[r2SCAN+U] FeF2 (iron difluoride) in C2/m: electron density-of-states effective mass = 0.34 m_e, effective DOS Nc (T = 300 K) = 5e+18 per cm³, spacing of the two lowest conduction bands in the spin channel of the CBM = 0.67 eV, energy separation to the opposite-spin conduction band minimum = 0.20 eV, mh* = 41 m_e, mh* (DOS) = 28 m_e